Computed values

revTPSS gives interstitial H in Sr2LaPt (P4/nmm) a change of the cell's net moment with one H atom added of 0.00 μB.

r2SCAN meta-GGA gives Hᵢ in intermetallic SrLa₄Pt₄ (I4/m, No. 87) a change of the cell's net moment with one H atom added of 0.00 μB.

r2SCAN meta-GGA gives Hᵢ in strontium platinum arsenide (Sr₂Pt₈As) (Amm2, No. 38) a change of the cell's net moment with one H atom added of 0.00 μB.

revTPSS predicts that interstitial H in Nb2WMo (Immm) has a change of the cell's net moment with one H atom added of 0.00 μB.

r2SCAN meta-GGA gives Hᵢ in intermetallic Sc₂FeAl₈ (P4/mmm, No. 123) a change of the cell's net moment with one H atom added of 0.28 μB.

r2SCAN meta-GGA gives interstitial H in SrLaPt (Pmmn) a change of the cell's net moment with one H atom added of 0.00 μB.

r2SCAN meta-GGA gives Hᵢ in intermetallic ZrPdGa₂ (Cmcm, No. 63) a change of the cell's net moment with one H atom added of 0.00 μB.

r2SCAN meta-GGA gives Hᵢ in palladium silicide (Pd₂Si) (P-62m, No. 189) a change of the cell's net moment with one H atom added of 0.00 μB.

r2SCAN meta-GGA predicts that Hᵢ in intermetallic MgPd₂ (Pnma, No. 62) has a change of the cell's net moment with one H atom added of 0.00 μB.

revTPSS gives Hᵢ in intermetallic DyCu₄Al₈ (I4/mmm, No. 139) (remark: 4f moments left out) a change of the cell's net moment with one H atom added of 0.00 μB.

r2SCAN meta-GGA predicts that interstitial H in Co4Pt (I4/m) has a change of the cell's net moment with one H atom added of -0.47 μB.

r2SCAN meta-GGA gives Hᵢ in intermetallic FeAl₆ (Cmcm, No. 63) a change of the cell's net moment with one H atom added of 0.00 μB.

MS2 predicts that Hᵢ in barium palladium silicide (BaPdSi) (P2₁3, No. 198) has a change of the cell's net moment with one H atom added of 0.00 μB.

r2SCAN meta-GGA predicts that Hᵢ in calcium niobium boride (CaNbB₄) (P6/mmm, No. 191) has a change of the cell's net moment with one H atom added of 0.00 μB.

r2SCAN meta-GGA predicts that Hᵢ in strontium indium arsenide (SrInAs) (Pnma, No. 62) has a change of the cell's net moment with one H atom added of 0.00 μB.

r2SCAN meta-GGA gives interstitial H in Ta3AlC (Cmcm) a change of the cell's net moment with one H atom added of 0.00 μB.

r2SCAN meta-GGA predicts that Hᵢ in D03 LaMg₃ has a change of the cell's net moment with one H atom added of 0.00 μB.